Simulation summary

compound  space group  system  observed  functional  remark  result
Ga4TeSe3  P3m1  As substituting for Se (site 2 of 3), 8.33% As  -  PBE+D3(BJ)  doubtful  lattice constant c 15.95 Å
Ba1 Br1 N1 Na2  P4/mmm, No. 123  Cd substituting for Na (Cd_Na), 25% Cd doping  -  DFT-PBEsol  -  lattice constant c 5.634 Å; mean distance from the doped site to its 2 nearest neighbours 2.083 Å; change in volume per atom -0.137 %
Cd2 Cl1 P1  R3m, No. 160  Se substituting for Cl (Se_Cl), +2.4% biaxial strain in the (0001) plane (indexed on the ordered cell), 1 in 7  -  DFT-PBEsol  doubtful  lattice constant c 20.30 Å; change in volume per atom 1.040 %
AgSbO3  R-3c  -  -  DFT-PBE  doubtful  lattice constant c 13.81 Å
ordered In0.5Al0.5Se  Cm, No. 8  -  -  PBE+D3(BJ)  doubtful  lattice constant c 13.64 Å
alpha-quartz SiO2  P3221  Sb substituting for Si, 1 in 9  -  DFT-PBE  -  lattice constant c 5.439 Å; mean distance from the doped site to its 4 nearest neighbours 1.990 Å; change in volume per atom 5.784 %
ordered Hf0.5Zr0.5O2  P-4m2, No. 115  N substituting for O (N_O) (10-fold site), 12.5% N doping  -  DFT (LDA)  -  lattice constant c 5.095 Å; mean distance from the doped site to its 10 nearest neighbours 2.501 Å; change in volume per atom 2.945 %
Cd2SeTe  P-4m2  Sb substituting for Te, 25% Sb  -  DFT (LDA)  doubtful  lattice constant c 6.435 Å
ordered Hf0.25Ti0.75O2  Amm2, No. 38  -  -  DFT-PBEsol  doubtful  lattice constant c 11.29 Å
As1 Fe2  P4/nmm, No. 129  -  a = 3.627, c = 5.973 Å (Cu2Sb type)  DFT-PBEsol  -  lattice constant c 5.780 Å
Sb1 Te3 Tl3  R3m, No. 160  Zn substituting for Tl (Zn_Tl), 16.7% Zn doping  -  DFT (r2SCAN)  -  lattice constant c 7.578 Å; mean distance from the doped site to its 12 nearest neighbours 3.879 Å; change in volume per atom 1.908 %
Al1 Ga1 Li2 Te4  I-4, No. 82  Br substituting for Te (Br_Te), 25% Br doping  -  DFT-PBE  -  lattice constant c 12.80 Å; mean distance from the doped site to its 4 nearest neighbours 2.791 Å; change in volume per atom 2.853 %
Al6Ga2Te3Se5  Pm  -  -  r2SCAN+D3(BJ)  doubtful  lattice constant c 16.72 Å
As1 Nb1 O5  P4/nmm, No. 129  -  -  DFT (r2SCAN)  doubtful  lattice constant c 4.068 Å
trigonal Te  P3_221, No. 154  Bi substitutional (Bi_Te), 11.1% Bi-doped, under +1.6% (0001) epitaxial strain  -  rev-vdW-DF2  -  lattice constant c 5.840 Å; mean distance from the doped site to its 2 nearest neighbours 3.058 Å; change in volume per atom -1.640 %
Sb2 Te3  R-3m, No. 166  As substituting for Te (As_Te) (6-fold site), 8.33% As doping  -  PBE+D3(BJ)  doubtful  lattice constant c 29.77 Å
Al1 Ga3 In2 Sb6  P3m1, No. 156  Cd substituting for In (Cd_In) (site 2 of 2), 1 out of 6  -  DFT (r2SCAN)  doubtful: two programs disagree under PBEsol  lattice constant c 22.07 Å
PbSnS2  R-3m  Se substituting for S, 1 in 14  -  DFT-PBEsol  doubtful  lattice constant c 20.27 Å
SrCu2O3  Pmmn  -  -  DFT-PBE  doubtful  lattice constant c 3.581 Å
F1 Lu1 S1  R-3m, No. 166  Zr substituting for Lu (Zr_Lu) (next to 6 S), 12.5% Zr doping  -  DFT-PBEsol  doubtful  lattice constant c 24.72 Å
alpha-GeTe  R3m, No. 160  Sb substituting for Te (Sb_Te), 1 out of 16  -  DFT (r2SCAN)  doubtful  lattice constant c 11.20 Å
Cd1 Hf1 O3  R32, No. 155  -  -  DFT-PBE  doubtful  lattice constant c 14.79 Å
Ga1 In1 Se1 Te1  R3m, No. 160  Br substituting for Se (Br_Se), 25% Br doping  -  PBE+D3(BJ)  doubtful  lattice constant c 24.70 Å
rutile SnO2  P4_2/mnm, No. 136  In substituting for Sn (In_Sn), biaxial ε∥ = +3% on (001), doping level 1/8  -  DFT (LDA)  doubtful  lattice constant c 3.131 Å